Calculated properties

monoclinic HfO2 (P21/c), F on O's site next to S on O's site, charge 0, spin 1/2, on the O site with 3 Hf at a mean 2.08 Å and the O site with 3 Hf at a mean 2.08 Å, about C1 symmetry, nucleus: Hf with 7 O at 2.05 to 2.27 Å, 3.49 Å from the atom with the most spin | HSE06 hybrid DFT (remark: hardly checked against measurements for such a metal; this charge is never the stable one; the orbital term is left out, and may be large; the isotropic part lacks core polarization) | Hf-177 isotropic HFCC 9.96 MHz | dipolar ¹⁷⁷Hf hyperfine coupling constant T (A∥ = a_iso + 2T) -0.38 MHz
acid dissociation [Pb(H₃SiO₄)(H₂O)₃]⁺ ⇌ [Pb(H₃SiO₄)(OH)(H₂O)₂] + H⁺ in water, ligand, in any protonation state: silicate | r²SCAN-D4/SMD//B3LYP-D4 with 12 explicit outer waters (remark: the same calculation in ωB97M-V/SMD missed its lab check; the method's mean absolute error on like measurements is 2.6 log units) | pK_a at 25 °C 5.0
near-interfacial V_O defect containing 2 added F atoms, a-La₂O₃ on a-SiO₂, a-La₂O₃ side of interface 1, d = 1.8 Å | r2SCAN meta-GGA (remark: one site in one model; a metastable level in HSE06; includes a wider rearrangement of the stack; the same calculation in HSE06 missed its lab check) | Fermi level above the amorphous La₂O₃ VBM at which charge states +1 and 0 have equal formation energy 0.54 eV
OH⁻-mediated Si–Ge bond scission in the SiGe model cluster SiH₂(GeH₃)-GeH₃ in water, no extra explicit H2O, [etchant] = 1 M, associative mechanism | PBE0-D3(BJ)/SMD//B3LYP-D4 (remark: this method missed its lab check; with so few waters the separated reactants lie too high, so the etchant seems too reactive) | Gibbs free energy of the reactant complex relative to the separated reactants at 25 °C 16.2 kJ/mol | Gibbs free energy of the first transition state (Si-O bond formation) relative to the separated reactants at 25 °C 31.4 kJ/mol | relative Gibbs energy of intermediate 1 (adduct, 25 °C, separated reactants = 0) -16.6 kJ/mol | ΔG‡(TS2) with respect to the separated reactants for Si–Ge bond scission at 25 °C -12.1 kJ/mol | second-intermediate free energy referenced to the free reactants (bond broken, entering group bonded to the centre, 25 °C) -44.0 kJ/mol | Gibbs free energy of TS3 (H transfer) relative to the separated reactants at 25 °C -24.7 kJ/mol
formation of [Ce(C₂O₄)₂(H₂O)₄]⁻ from [Ce(C₂O₄)(H₂O)₇]⁺ and C₂O₄²⁻ in aqueous solution with release of 3 H₂O, ligand, in any protonation state: oxalate | LC-ωPBE-D3(BJ)/SMD//B3LYP-D4 with no outer waters (remark: the same calculation in ωB97M-V/SMD missed its lab check; the method's mean absolute error on like measurements is 10.4 log units) | log10 K_assoc at T = 25 °C 11.7
gaseous NbCl5(NHMe2), name: pentachloro(dimethylamine)niobium | ωB97X-D3(BJ) | minimum center–ligand bond length r(Nb–Cl) 2.254 Å | longest Nb(center)–Cl(ligand) distance 2.331 Å | d(Nb–N) 2.380 Å | Cl-Nb-Cl bond angle (min.) 89 deg | maximum Cl–Nb–Cl valence angle 166 deg | narrowest Cl–Nb–N angle 80 deg
vitreous La₂Si₂O₇, reaction Si-O + HBr → Si-Br + H-O of one molecule with one Si-O bond, in the product, for one typical 1.63 Å Si–O bond, with the attacked Si bonded to 4 O and the leaving O to 1 Si and 2 La at 103° and 134° to the bond | r²SCAN+rVV10 (remark: a learned potential made the glass; other bonds change too; the molecule splits at another bond first) | separation between the Si under attack and the departing O 4.33 Å | Si···Br separation of the attacked centre and the guest molecule's Br 2.31 Å | separation between the incoming molecule's Br and the transferred H 2.23 Å | internuclear distance r from the migrating H to the leaving-group O 0.97 Å
alpha-CaF₂, F interstitial (Fᵢ), net magnetization 1 μB (q = 0), 0 μB (q = -1) | DD-r²SCAN (remark: such values missed their lab check) | emission FWHM at 0 K for electron capture in charge state 0 0.83 eV | 0 K emission peak width (FWHM) for capture of a VBM hole by the -1 charge state 0.71 eV
non-crystalline In-Zn oxide of metal composition In:Zn = 1:5, Zn atom (bonded to 4 O at 1.95 to 2.03 Å), defect-free, melt-quenched sample 6 | LAK on r²SCAN geometries (remark: such values missed their lab check; a learned potential made the glass) | QCC C_Q for Zn-67 14.0 MHz
bare (100) face of TiN, Cl atom (bonded to Ti of the surface; one of 2 alike) of intact adsorbed GaCl3, surface concentration Γ = 0.86 nm⁻² | r²SCAN on r²SCAN+rVV10 geometries (remark: partly dissociated, with a bond stretched by over 18%; at best metastable, as a reacted form is lower) | ground-state partial charge on Cl from Bader analysis -0.69 e | Q_Bader of Cl (final state, incl. core-hole charge) -0.04 e | core-hole-induced increase in the adsorbate's Bader electron count (overestimates CT) 0.45
non-crystalline In-Zn oxide of metal composition In:Zn = 5:1, In atom (bonded to 5 O; 3.79 Å from the defect) at an O vacancy (charge 0; the missing O was bonded to 3 In; nearest metals In at 1.7 Å, In at 1.8 Å, In at 2.1 Å, In at 3.5 Å and In at 3.8 Å) | HSE06 on r²SCAN geometries (remark: such values missed their lab check, which had only other elements; a learned potential made the glass; it may ionize in a larger cell) | C_Q(¹¹⁵In) 250 MHz
AP-stacked bilayer CdCl₂ along the sliding path from AbC AcB to AbC BaC, registry given bottom first, anions in caps | r²SCAN+rVV10 (remark: not checked against measurements) | shear domain wall energy (Frenkel-Kontorova model) 0.409 eV/nm | tensile domain-wall energy per unit length in the FK model 0.702 eV/nm | domain wall (DW) width (tensile type, Frenkel-Kontorova estimate) 4.78 nm
SiCl₃–Cl bond-breaking step SiCl₄* → SiCl₃* + Cl* on Si-terminated t-MoSi₂(112) with 8.1 CO nm⁻² preadsorbed, 1.24 nm² surface supercell | rev-vdW-DF2 (remark: this method missed its lab check on clean surfaces' barriers; the surface itself rearranges; the layer rearranges into a lower form than its reference; an adsorbed state may be short-lived; the layer has a lower arrangement that the search missed; counts from the reactant's rearranged layer; the top may be too high, as its layer is in a higher form than the reactant's; may include a further rebuilding of the surface) | Ea from the adsorbed reactant 1.09 eV
reaction MoO₂Br₂ + CH₃C(O)OH → MoO₂(CH₃C(O)O)Br + HBr in the gas phase | PBE0-D3(BJ)//ωB97X-D3(BJ) (remark: the same calculation in ωB97M-V missed its lab check on transition metals' reaction enthalpies) | ΔH of reaction at 298 K 20.6 kJ/mol
parallel GaSe homobilayer undergoing a sliding-induced stacking transition from AbbA BccB to AbbA CaaC, under -2% biaxial strain, stacking listed bottom to top, anions in uppercase | rev-vdW-DF2 (remark: not checked against measurements; sensitive to the choice of valence shells) | binding energy per area between adjacent layers 15.76 meV Å⁻² | interlayer slip barrier 12.82 meV per unit cell | activation energy per unit area for layer sliding 1.077 meV Å⁻² | ideal interlayer shear strength 254 MPa
TiI₄-then-Si₃H₈ thermal ALD of TiSi₂ on Si/Ti-terminated C54 TiSi₂(131) (a < b < c), doses: 10 Pa for 2 s then 100 Pa for 10 s, with 5 s purges | a mean-field microkinetic model on optB88-vdW//rev-vdW-DF2 (worse than guessing on published processes) (remark: this model missed its lab check; some by-products' volatility is assumed; self-limited growth) | net Si growth per cycle at 400 °C 4.2 atoms/nm² | net Ti growth per cycle at 400 °C 2.1 atoms/nm²
Si2 Zr1 (#63), Ni diffusion by exchange with a vacancy, Zr-site substitution with a V_Zr partner, c < a < b setting | optB86b-vdW on r²SCAN geometries (remark: not checked against measurements) | binding energy of the solute–vacancy pair (positive values mean binding) 0.43 eV
(111) face of silicon with one OH grafted onto each outermost silicon atom, band of the torsion of OH bonded to Si (2 modes per cell) at the reacting site before the step O-H* + MoO2Cl2 → O-MoO2Cl* + HCl, 1.2 nm² supercell | r²SCAN+rVV10 (remark: an idealized termination; less sure, as it couples to atoms that were held) | lowest harmonic frequency in the band 325 cm^-1 | harmonic wavenumber of the highest mode in the band 332 cm^-1
wurtzite GaN (P63mc), Mo on Ga's site, charge +1, spin 1, about C3v symmetry, nucleus: N with 4 Ga at 1.94 to 1.95 Å, 4.98 Å from the atom with the most spin, mean of 3 alike | r²SCAN on HSE06 geometries | ¹⁴N quadrupole coupling constant e²qQ/h 0.17 MHz | integrated spin magnetization in the atom's Voronoi volume 0.004 electrons
w-AlN, Mo incorporated on the Al sublattice (Mo_{Al}), net magnetization 2 μB (q = +1), 1 μB (q = 0) | DD-r²SCAN (remark: the spin is unsure; a lower electronic state was found; such barriers missed their lab check, and real ones can be far lower) | activation barrier for capture of an electron at charge +1, Marcus model 0.78 eV
graphene (free-standing) with a divacancy whose 4 rim atoms are N instead of C, plus one S atom, at its landing site | rev-vdW-DF2 on r²SCAN+rVV10 geometries (remark: the spin state depends on the k-mesh) | total spin moment Ms 0.29 μB
amorphous oxide with a metal composition of In:Ga:Zn = 1:1:2, Zn atom (bonded to 4 O; 3.29 Å from the defect) at interstitial H (charge -1; as a hydroxyl; nearest metals Zn at 2.5 Å, Zn at 2.5 Å, Zn at 2.7 Å, Ga at 2.8 Å and In at 3.1 Å) | r2SCAN meta-GGA (remark: such values missed their lab check; a learned potential made the glass; it may ionize in a larger cell; metals trap two of the electrons, and in HSE06 such forms are almost never as stable as charge +1; includes a lasting rearrangement of the glass; the sign means little, as η is near 1) | QCC C_Q for Zn-67 -13.9 MHz | electric-field-gradient (EFG) asymmetry η 0.96
amorphous InGaZnO₄ with 6.9 OH/nm², band of the Si-H stretch of SiH3 bonded to O (the 2nd highest in wavenumber of 3 such; one mode per cell) at the reacting site after the step O-H* + SiH3(NiPr2) → O-SiH3* + HNiPr2, 1.2 nm² supercell | GGA-PBEsol (remark: one small patch, and a learned potential made the glass; the product may have lower forms) | mean length of the bonds involved in the stretch 1.504 Å
a free-standing (-111) film of 6 cation layers cut from monoclinic (P21/c) ZrO2, bare, doped with 1 Ba for Zr and 1 O vacancy per 44 Å² cell, dopants in the second cation layer | r²SCAN+rVV10 (remark: not checked against measurements) | average bond-vector change from doping in cation layer 1, counting from the doped side 0.21 Å | average bond-vector change from doping in cation layer 2, counting from the doped side 0.64 Å | average bond-vector change from doping in cation layer 3, counting from the doped side 0.13 Å | average bond-vector change from doping in cation layer 4, counting from the doped side 0.03 Å | average bond-vector change from doping in cation layer 5, counting from the doped side 0.02 Å | average bond-vector change from doping in cation layer 6, counting from the doped side 0.01 Å